When a Si atom (bonded to 2 F, and to N of the surface) of intact adsorbed SiF2 on NH2/NH-terminated β-Si3N4(0001) with 6.0 NH2 nm⁻² and 6.0 NH nm⁻² (adsorbate coverage of 0.67 per nm²) is calculated with r2SCAN ΔSCF on r2SCAN+rVV10 geometries (remark: its lab check passed, but had no case like this; at best metastable, as a reacted form is lower), the core-level Si 2p3/2 binding energy (from the vacuum level of the adsorbate-free surface, calibrated to one measured line) is 105.38 eV, the core-level Si 2p3/2 binding-energy shift (relative to the substrate's own line) is 0.71 eV, the initial-state part of the Si 2p3/2 shift (relative to the substrate's own line) is -0.15 eV and the final-state (screening) part of the Si 2p3/2 shift (relative to the substrate's own line) is 0.86 eV. We ran PBE0-D3(BJ)//ωB97X-D3(BJ) on gaseous CoCl(CO)3 (name: tricarbonylchlorocobalt) (remark: not checked against measurements; the double hybrid and the other functionals disagree; a ground state's spin is unsure) and found that its vertical electron affinity is 1.30 eV. When the boron–tin neutral-atom pair in isolation (lowest-energy state found, zero impact parameter, as a function of c.m. collision energy) is calculated with scalar-relativistic Hartree-Fock (remark: not checked against measurements), the distance of closest approach (at 1 eV) is 1.712 Å, the distance of closest approach (at 3 eV) is 1.612 Å, the distance of closest approach (at 10 eV) is 1.398 Å, the distance of closest approach (at 30 eV) is 1.127 Å, the distance of closest approach (at 100 eV) is 0.834 Å and the distance of closest approach (at 300 eV) is 0.614 Å. When CH3CH2CH2C adsorbed on Si-terminated ZrSi2(021) (axes c < a < b) is calculated with optB88-vdW//rev-vdW-DF2 (remark: the same calculation in rev-vdW-DF2 missed its lab check), the formation energy (against CH4(g) and H2(g)) is 2.52 eV. When the gas-phase reaction Si(NMe2)3(OH) → Si(NMe2)3 + OH is calculated with r2SCAN-D4//PBE0-D3(BJ) (remark: not checked against measurements), the bond dissociation enthalpy at 298 K is 531.1 kJ/mol. We ran r2SCAN ΔSCF on r2SCAN+rVV10 geometries on a surface Zn atom (bonded to 4 O; 1.3 Å below the adsorbate-free surface's top heavy atom; one of 2 alike) beside intact adsorbed acetic acid on hydroxylated wurtzite ZnO(0001) with a bridging OH density of 5.6 × 10¹⁴ cm⁻² (adsorbate coverage of 0.92 per nm²) (remark: the slab has an unscreened polarization field; at best metastable, as a reacted form is lower; a bond of the surface opens) and found that its final-state (screening) part of the Zn 2p3/2 shift (relative to the substrate's own line) is 0.21 eV. When IrH(PF3)2 dissociation into IrH(PF3) and PF3 on the Si-terminated (011) surface of IrSi (lattice axes b < a < c) is calculated with optB88-vdW//rev-vdW-DF2 (remark: the same calculation in rev-vdW-DF2 missed its lab check), the activation barrier from the adsorbed reactant is 1.14 eV. When Er on Si's site in diamond cubic Si (Fd-3m) (charge -1, Er relaxed off the site, no free-carrier scattering, 1e20 defects/cm³) is calculated with HSE06 (partly with r2SCAN force constants) + T-matrix and Boltzmann transport (remark: the same calculation in r2SCAN missed its lab check on dopants that give free carriers; from a small supercell, whose images affect the defect strongly; rough, as an atom is too loosely held to be harmonic), the mean phonon-defect scattering rate from the mass change alone (1 THz) is 0.83 ns⁻¹, the mean phonon-defect scattering rate from the mass change alone (1.5 THz) is 6.7 ns⁻¹, the mean phonon-defect scattering rate from the mass change alone (2 THz) is 56 ns⁻¹, the mean phonon-defect scattering rate from the mass change alone (3 THz) is 220 ns⁻¹, the mean phonon-defect scattering rate from the mass change alone (4 THz) is 80 ns⁻¹ and the mean phonon-defect scattering rate from the mass change alone (6 THz) is 70 ns⁻¹. We ran rev-vdW-DF2 on the band of the O-H stretch of OH bonded to two Hf (one mode per cell) at the reacting site after the step OH* + EtSH → SEt* + H2O on hydroxylated (-111) face of monoclinic-phase HfO2 with singly coordinated OH at 2.3 nm⁻² and bridging OH at 2.3 nm⁻² (1.3 nm² per periodic cell) (remark: such values missed their lab check in r2SCAN+rVV10; the product may have lower forms) and found that its harmonic wavenumber is 3656 cm-1. When the gas-phase ion-pair formation e⁻ + Mg(NH2)(NEtMe) → Mg(NEtMe)⁺ (rearranged) + NH2⁻ + e⁻ is calculated with r2SCAN-D4//ωB97X-D3(BJ) (remark: not checked against measurements), the thermochemical threshold energy at 0 K is 9.50 eV. When the gas-phase reaction AlMe(OH)2 → AlMe(OH) + OH is calculated with a collision-limit estimate on ωB97M(2)//PBE0-D3(BJ) (remark: not checked against measurements), the log10 of an upper bound on the high-pressure rate constant in s⁻¹ (200 °C) is -41.7, the log10 of an upper bound on the high-pressure rate constant in s⁻¹ (300 °C) is -31.3 and the log10 of an upper bound on the high-pressure rate constant in s⁻¹ (400 °C) is -24.0. When the band of the torsion of CH3 bonded to Si (2 modes per cell) at the reacting site after the step O-H* + SiMe3(NMe2) → O-SiMe3* + HNMe2 on fully OH-covered Si-face 4H-SiC(0001) surface (one OH on each surface Si) (1.0 nm² per periodic cell) is calculated with r2SCAN+rVV10 (remark: not checked against measurements; an idealized termination; the product may have lower forms; less sure, as it couples to atoms that were held), the infrared intensity (per cell, field normal to the surface) is 0.6 km/mol. When the aqueous cleavage of the Si-O bond of Si(OSi(OH)3)2(OH)-OSi(OH)3 (a cluster model of SiO2) by HF2⁻ (explicit solvation by 3 further H2O, 1 mol dm⁻³ etchant, associative mechanism as an alternative to the lowest route found) is calculated with ωB97M-V/SMD//B3LYP-D4 (remark: this method missed its lab check), the Gibbs energy barrier at 25 °C (largest rise from the reactants or any minimum reached first) is 52.1 kJ/mol. We ran rev-vdW-DF2 on the dissociation of adsorbed CCCCC into adsorbed CCC and C2 on the Si-terminated C54 TiSi2(111) surface (remark: the surface itself rearranges; a much lower path may exist) and found that its C-C distance in the transition state (breaking bond) is 1.77 Å, its magnitude of the transition state's imaginary frequency (rigid slab) is 241 cm-1, its net Bader charge on the adsorbate in the transition state is -4.88 e and its zero-point correction to the forward barrier is -0.09 eV. We ran r2SCAN on wurtzite AlN with B on 2.08% of the cation sites (stress-free, one quasi-random Al47BN48 cell) and found that its longitudinal sound speed along c at open circuit is 11.22 km/s. When an O atom (bonded to 3 In; 3.25 Å from the defect) at an O vacancy (charge 0; the missing O was bonded to 2 In and 1 Ga; nearest metals Ga at 1.8 Å, In at 2.1 Å, In at 2.6 Å, In at 3.1 Å and In at 3.2 Å) in a-InGaZnO (In:Ga:Zn = 10:1:1) is calculated with r2SCAN (remark: such values missed their lab check; a learned potential made the glass; it may ionize in a larger cell), the quadrupole coupling C_Q of ¹⁷O is 3.65 MHz and the field-gradient asymmetry η is 0.73.